1. InGaZnO₄ (amorphous, quench rate = 270 K/ps), O atom (bonded to 4 In; 2.48 Å from the defect) at interstitial H (charge -1; as H on metal; nearest metals In at 1.8 Å, In at 1.9 Å, In at 2.6 Å, Zn at 3.2 Å and In at 3.6 Å): DFT-r2SCAN (remark: such values missed their lab check; a learned potential made the glass; usually not the lowest form at this charge; the sign means little, as η is near 1) oxygen-17 quadrupolar coupling C_Q -2.50 MHz, EFG asymmetry parameter η 0.95